Simulation summary

With r²SCAN+SOC, we obtain for tetragonal Y2Pt5Si2 (yttrium platinum silicide) in P4/mmm an average DOS within approximately ±0.4 eV of the Fermi level of 0.372 states/eV per atom.

With r2SCAN, we obtain for the (100) face of monoclinic V7Mo2 intermetallic in C2/m (thickness t = 13.5 Å) an E_vac − EF of 3.81 eV.

With LDA, we obtain for the (101) surface of V2Sn in I4/mmm (15.2 Å film) (remark: doubtful: it includes the strain energy of another functional's geometry) a surface formation energy of 2.21 J m⁻².

Calculations on Ta-site Nb in tetragonal TiTaMo2 intermetallic in P4/mmm (on 1 of 8 sublattice sites) with r²SCAN+SOC yield an average DOS within approximately ±0.4 eV of the Fermi level of 1.169 states/eV per atom.

With PET-OMat-S (machine-learned potential), we obtain for orthorhombic FeRu3Zn12 intermetallic in Amm2 a VRH shear modulus G of 57.96 GPa, an E_Hill of 151.4 GPa, an ω_max(Γ) of the simulation cell of 252.1 cm⁻¹, an enthalpy of mixing ΔH_mix from the I4/mmm end members RuZn3 and FeZn3 of -2.302 meV atom⁻¹, a polycrystalline Poisson's ratio ν (Hill average) of 0.306 and a longitudinal wave speed cL in a polycrystal of 4.924 km s⁻¹.

Calculations on the (10-11) surface of RaAs2O6 in P-31m (10.4 Å film) with HISS yield a theoretical bandgap of 5.78 eV.

Calculations on Ga-site Al in cubic Co7Ga intermetallic in Fm-3m (on 1 of 4 sublattice sites) with r2SCAN yield a cell length a of 7.095 Å, a mean distance between the dopant and its 12 nearest neighbours of 2.507 Å and a relative change in mean atomic volume of -0.181 %.

With PBEsol, we obtain for the (010) surface of In3Ga2P5 in Imm2 (10.1 Å film) an electron affinity of 4.02 eV.

With r2SCAN, we obtain for hexagonal Mn2Ni3Si (manganese nickel silicide) in P6_3/mmc an average DOS within approximately ±0.4 eV of the Fermi level of 0.466 states/eV per atom, a DOS spin polarization near EF of -9.86 % and a largest single-site spin moment (m_max) of 3.942 μ_B.

With HSE06, we obtain for Te-site Se (site 2 of 3) in a sheet of ordered MoS0.5Te1.5 (on 1 of 18 sublattice sites) a theoretical width of the largest electronic gap close to EF of 1.548 eV and a theoretical HOMO-LUMO energy gap ΔEHL of 1.548 eV.

Calculations on the (10-10) face of hexagonal Y3PtIn3Sn2 intermetallic in P-62m (thickness t = 19.5 Å) with r²SCAN+D3(BJ)-ATM yield an E_vac − EF of 3.42 eV.

Calculations on Al-site Ga (next to 9 Al and 3 Cr) in alpha-Cr5Al8 in R3m (on 1 of 16 sublattice sites) with r2SCAN (remark: doubtful: it includes the strain energy of another functional's geometry) yield a ΔE_sub of 0.36 eV.